When CdS [No. 194] is calculated with PBEsol+D3(BJ) (remark: doubtful: it includes the strain energy of another functional's geometry), the energy difference ΔE with respect to the wurtzite phase is 29.11 meV/atom.

We ran AM05 on AlN [No. 194] (starting model isostructural with NiAs) (remark: doubtful: it includes the strain energy of another functional's geometry) and found that its energy difference ΔE with respect to the wurtzite phase is 259.3 meV/atom.

When GaN [No. 194] is calculated with LDA, the energy difference ΔE with respect to the wurtzite phase is 594.4 meV/atom.

We ran PBE+D3 on rock-salt ZnO [Fm-3m] and found that its energy difference ΔE with respect to the wurtzite phase is 131.5 meV/atom.

When c-BN is calculated with PET-OMat-S (machine-learned potential) (remark: doubtful: it includes the strain energy of another functional's geometry), the energy difference ΔE with respect to the wurtzite phase is -26.69 meV/atom.

We ran WC on InN [No. 187] (remark: doubtful: it includes the strain energy of another functional's geometry) and found that its energy difference ΔE with respect to the wurtzite phase is 540.3 meV/atom.

When zincblende AlP is calculated with MS2 (remark: doubtful: it includes the strain energy of another functional's geometry), the energy difference ΔE with respect to the wurtzite phase is -5.93 meV/atom.